r²SCAN gives AgMg2GaS4 (space group #31) a hole self-trapping energy of 0.15 eV and a depth of the self-trapped hole's level of 0.48 eV.
r²SCAN predicts that stannite-type CuZn2GaSe4 (remark: no self-trapped carrier was found) has a hole self-trapping energy of 0.00 eV.